Within r2SCAN+rVV10, La5Sn2P2 (Cmce) is found to have a N(EF) with SOC of 0.74 per eV per atom. Within r2SCAN+rVV10, KNa2ScBr6 (R3) is found to have an E_f of -1.9 eV/atom. Sr3Y(BO3)3 (R-3) was studied in r2SCAN + SOC, where its spin splitting of the valence band equals 0.00 meV, its coefficient α of the SOC-induced valence-band spin splitting equals 0.00 eV Å, its CB spin splitting equals 0.00 meV and its spin-splitting coefficient αCB equals 0.00 eV Å. NiPtCu (I4mm) was studied in r2SCAN, where its cell volume per atom equals 13 Å³/atom. YMg30CoO32 (P4/mmm) was studied in r2SCAN+U, where its spacing between the uppermost valence band and the next one of like spin equals 0.00 eV and its absolute energy difference between the majority- and minority-spin VBMs equals 0.83 eV. Within r2SCAN, Pd12InBi3 (P4/mmm) is found to have an imaginary part of the dielectric constant due to interband transitions at 3 eV of 12 and an imaginary part of the dielectric constant due to interband transitions at 5 eV of 6.8. MgFeTi4O10 (Amm2) was studied in r2SCAN+U shifted to the HSE06 gap, where its refractive index at 589 nm for light polarized along a equals 2.29, its index of refraction for b-polarized light (589 nm) equals 2.31 and its nc(589 nm) equals 2.42. MnF2 (P4_2/nmc) was studied in r2SCAN+U, where its electron density-of-states effective mass equals 0.49 m_e, its effective density of states at the conduction band edge at room temperature equals 8.7e+18 per cm³, its gap to the next-higher conduction band in the same spin channel equals 1.59 eV, its hole eff. mass equals 7.8 m_e, its density of states effective mass of holes equals 7.5 m_e and its hole effective density of states (Nv) at room temperature equals 5.2e+20 per cm³.